DFT results

Q: What does r2SCAN+rVV10 give for the (116) facet of Ba2F2Te (I4/mmm, #139)?
A: The surface energy is 0.62 J/m2.

Q: What does r2SCAN+U give for the (110) facet of BaCu2F12Ni2 (Pn-3, #201) (remark: may be polar)?
A: The surface energy is 0.75 J/m2.

Task: estimate the r2SCAN result for the (110) facet of CaFeNbO6Sr (Cc, #9) (remark: may be polar).
Answer: surface energy 1.25 J/m2

Q: What does r2SCAN give for the (11-20) surface of RbTiTe2 (R-3m)?
A: The surface energy is 0.24 J/m2.

Task: estimate the r2SCAN result for the (10-12) facet of Co3Lu2Ru (P63/mmc, #194).
Answer: surface energy 1.85 J/m2

Task: estimate the PBEsol result for the (10-2) facet of CuFeGe2Y (P21/m, #11).
Answer: surface energy 1.47 J/m2

Task: estimate the r2SCAN result for the (111) facet of Co3MoS8Zn2 (P-43m, #215) (no spin) (remark: may be polar).
Answer: surface energy 1.20 J/m2

Q: What does r2SCAN give for the (201) surface of Li4Tc2ON4 (Pmma)?
A: The surface energy is 1.46 J/m2.

Q: What does r2SCAN+rVV10 give for the (001) surface of Ni3Te4 (C2/m) (no spin)?
A: The surface energy is 0.34 J/m2.

Task: estimate the r2SCAN result for the (11-22) facet of Fe3GeMn2 (P63/mmc, #194).
Answer: surface energy 1.79 J/m2

Task: estimate the r2SCAN result for the (10-13) surface of Ti3CrCo6Si2 (P3m1).
Answer: surface energy 2.45 J/m2

Q: What does r2SCAN give for the (102) surface of T′-La2CuO4 (I4/mmm) (remark: may be polar)?
A: The surface energy is 0.96 J/m2.

Q: What does r2SCAN give for the (310) facet of Al2FeTi (I4/mmm, #139) (remark: perhaps lowered by a distortion)?
A: The surface energy is 1.66 J/m2.

Task: estimate the r2SCAN result for the (010) surface of Na2Mg3Pb2 (Ibam).
Answer: surface energy 0.43 J/m2

Task: estimate the r2SCAN result for the (110) facet of antifluorite dirhodium phosphide.
Answer: surface energy 1.85 J/m2

Q: What does r2SCAN give for the (112) facet of Ga2Pd3PtSc2 (Pmc21, #26)?
A: The surface energy is 1.42 J/m2.

Q: What does r2SCAN+rVV10 give for the (010) surface of CdAlSbSe (Pmn21)?
A: The surface energy is 0.40 J/m2.

Q: What does PBEsol give for the (211) facet of Hf3Ni8Zn5 (Pm-3m, #221) (no spin)?
A: The surface energy is 2.09 J/m2.

Task: estimate the r2SCAN result for the (211) surface of tetragonal MnCuAs (P4/nmm).
Answer: surface energy 0.81 J/m2

Task: estimate the r2SCAN result for the (110) surface of chalcopyrite ZnGeAs2 (I-42d).
Answer: surface energy 0.71 J/m2

Task: estimate the r2SCAN result for the (110) facet of B2BeFe5 (I4/mcm, #140).
Answer: surface energy 2.86 J/m2

Task: estimate the r2SCAN result for the (100) surface of CaC2 (P42/mnm).
Answer: surface energy 0.22 J/m2

Task: estimate the r2SCAN result for the (11-22) facet of hexagonal niobium diboride.
Answer: surface energy 2.02 J/m2

Task: estimate the r2SCAN result for the (100) facet of half-Heusler AsMnNi.
Answer: surface energy 1.42 J/m2

Task: estimate the r2SCAN result for the (110) facet of gamma-magnesium orthosilicate.
Answer: surface energy 1.91 J/m2

Task: estimate the r2SCAN result for the (0001) facet of Co2LaNd (R3m, #160).
Answer: surface energy 0.51 J/m2

Task: estimate the r2SCAN result for the (20-25) facet of CoMn4 (R-3m, #166).
Answer: surface energy 1.82 J/m2

Task: estimate the r2SCAN result for the (010) facet of lanthanum tantalum oxynitride (LaTaON2) (Pna21, #33).
Answer: surface energy 1.44 J/m2

Q: What does r2SCAN give for the (10-11) facet of AlLaPt (P-6m2, #187)?
A: The surface energy is 0.96 J/m2.

Q: What does r2SCAN give for the (011) facet of CoKO2 (P1, #1) (remark: may be polar)?
A: The surface energy is 0.40 J/m2.

Task: estimate the r2SCAN result for the (113) surface of Mn2Co4SbAs (P4/mmm).
Answer: surface energy 1.69 J/m2

Q: What does r2SCAN+rVV10 give for the (100) facet of HgMn2Sn (C2/m, #12)?
A: The surface energy is 0.92 J/m2.